Calculations on Sr$_2$AgInP$_2$H$_2$ (space group #49) with DFT-r2SCAN yield a bulk modulus of 47 GPa.

Calculations on Cs$_3$Li$_2$ScF$_8$ (space group #164) with G0W0@r²SCAN (with r²SCAN's spin-orbit coupling added) yield a calculated least direct gap by G0W0 with spin-orbit coupling of 10.11 eV and a calculated excess of the least direct gap over the band gap by G0W0 with spin-orbit coupling of 0.00 eV.

With DFT-r2SCAN, we obtain for W2CuGaAl4 (space group P-4m2) a shear modulus of 114 GPa and a Young's modulus of 279 GPa.

Calculations on PbSiAsO$_6$ (space group #149) with r²SCAN+rVV10 yield a volume of 11.1 Å³/atom.